At the r2SCAN+rVV10 level, PdPtBi6 (R-3) shows a reflectance (450 nm) of 69 %, a reflectance (550 nm) of 72 %, a reflectance (633 nm) of 76 % and a reflectance (650 nm) of 76 %. At the r²SCAN level, InPPd₅ (P4/mmm, #123) shows a reflectance (450 nm) of 59 %, a reflectance (550 nm) of 63 %, a reflectance (633 nm) of 61 % and a reflectance (650 nm) of 62 %. According to r²SCAN, HfRu₄Sn₃ (I4/mmm, #139) has a reflectance (450 nm) of 46 %, a reflectance (550 nm) of 48 %, a reflectance (633 nm) of 48 % and a reflectance (650 nm) of 48 %. At the r²SCAN level, CuIrMg₂ (P4/mmm, #123) shows a reflectance (450 nm) of 59 %, a reflectance (550 nm) of 61 %, a reflectance (633 nm) of 65 % and a reflectance (650 nm) of 66 %. At the r²SCAN level, Al₂Ga₂Nd (I4/mmm, #139) shows a reflectance (450 nm) of 59 %, a reflectance (550 nm) of 59 %, a reflectance (633 nm) of 61 % and a reflectance (650 nm) of 62 %. According to r²SCAN, Ca₂MgRh₂ (P4/mbm, #127) has a reflectance (450 nm) of 52 %, a reflectance (550 nm) of 52 %, a reflectance (633 nm) of 52 % and a reflectance (650 nm) of 51 %. At the r²SCAN level, ordered ScIn₀.₅Al₀.₅ (P4/mmm, #123) shows a reflectance (450 nm) of 49 %, a reflectance (550 nm) of 47 %, a reflectance (633 nm) of 50 % and a reflectance (650 nm) of 50 %. According to r²SCAN, Fe₃Ni₂Pd₂ (Cmmm, #65) has a reflectance (450 nm) of 61 %, a reflectance (550 nm) of 63 %, a reflectance (633 nm) of 63 % and a reflectance (650 nm) of 64 %. At the r²SCAN level, SrMgAu2In (I-4m2) shows a reflectance (450 nm) of 54 %, a reflectance (550 nm) of 69 %, a reflectance (633 nm) of 79 % and a reflectance (650 nm) of 79 %. At the r²SCAN level, In₃Mg₆Sr₂ (P6̄2m, #189) shows a reflectance (450 nm) of 61 %, a reflectance (550 nm) of 55 %, a reflectance (633 nm) of 61 % and a reflectance (650 nm) of 61 %. At the r²SCAN level, La2Ni5Zn2 (R-3m) shows a reflectance (450 nm) of 54 %, a reflectance (550 nm) of 57 %, a reflectance (633 nm) of 62 % and a reflectance (650 nm) of 63 %. At the r²SCAN level, AuCu3-type Pt₃Pu shows a reflectance (450 nm) of 58 %, a reflectance (550 nm) of 58 %, a reflectance (633 nm) of 55 % and a reflectance (650 nm) of 54 %. At the r²SCAN level, Ca5Pt2Sb (I4/mcm) shows a reflectance (450 nm) of 38 %, a reflectance (550 nm) of 33 %, a reflectance (633 nm) of 36 % and a reflectance (650 nm) of 35 %. At the r²SCAN level, AuIn₄Pt₂ (R3̄m, #166) shows a reflectance (450 nm) of 52 %, a reflectance (550 nm) of 58 %, a reflectance (633 nm) of 61 % and a reflectance (650 nm) of 64 %. According to r²SCAN, BaGa₃Sn (I4mm, #107) has a reflectance (450 nm) of 63 %, a reflectance (550 nm) of 59 %, a reflectance (633 nm) of 58 % and a reflectance (650 nm) of 58 %. According to r²SCAN, Y2Rh5As2 (P4/mmm) has a reflectance (450 nm) of 54 %, a reflectance (550 nm) of 53 %, a reflectance (633 nm) of 66 % and a reflectance (650 nm) of 66 %. According to r²SCAN, Sc6PtAs2Se3 (C2/m) has a reflectance (450 nm) of 35 %, a reflectance (550 nm) of 29 %, a reflectance (633 nm) of 29 % and a reflectance (650 nm) of 29 %. According to r²SCAN, Ga₆LaY (P4/mmm, #123) has a reflectance (450 nm) of 73 %, a reflectance (550 nm) of 73 %, a reflectance (633 nm) of 72 % and a reflectance (650 nm) of 72 %. According to r2SCAN+rVV10, Bi₈Pd₃Sr₄ (P4̄m2, #115) has a reflectance (450 nm) of 36 %, a reflectance (550 nm) of 59 %, a reflectance (633 nm) of 66 % and a reflectance (650 nm) of 68 %. At the r²SCAN level, BRh₂RuSc (P4/mmm, #123) shows a reflectance (450 nm) of 59 %, a reflectance (550 nm) of 52 %, a reflectance (633 nm) of 49 % and a reflectance (650 nm) of 48 %. At the r²SCAN level, Au₂Cu₄Pd₃ (C2/m, #12) shows a reflectance (450 nm) of 55 %, a reflectance (550 nm) of 60 %, a reflectance (633 nm) of 64 % and a reflectance (650 nm) of 64 %. At the r²SCAN level, FePd3 (R-3m) shows a reflectance (450 nm) of 62 %, a reflectance (550 nm) of 62 %, a reflectance (633 nm) of 65 % and a reflectance (650 nm) of 66 %. At the r²SCAN level, Cu₂Mg₂Sr (I4/mmm, #139) shows a reflectance (450 nm) of 61 %, a reflectance (550 nm) of 79 %, a reflectance (633 nm) of 81 % and a reflectance (650 nm) of 80 %. At the r²SCAN level, Ag₅In₃ (Cmmm, #65) shows a reflectance (450 nm) of 75 %, a reflectance (550 nm) of 80 %, a reflectance (633 nm) of 82 % and a reflectance (650 nm) of 82 %.